{"compound": "amorphous InGaZnO₄ surface at a coverage of 6.9 OH per nm²", "system": "intact adsorbed Ti(NMe2)4, coverage 0.86 per nm²", "method": "r²SCAN on r²SCAN+rVV10 geometries", "remark": "one small patch, and a learned potential made the glass; the surface is metastable, as it has a lower form", "change in the vacuum energy level from the adsorbate-free to the adsorbate-covered surface [eV]": -0.49}
{"compound": "fluorine-passivated Si(100)-2×1 surface with a single F on every dimer atom", "system": "intact adsorbed HfCl4, coverage 0.85 per nm²", "method": "r²SCAN on r²SCAN+rVV10 geometries", "remark": "at best metastable, as a reacted form is lower", "change in the vacuum energy level from the adsorbate-free to the adsorbate-covered surface [eV]": 0.05}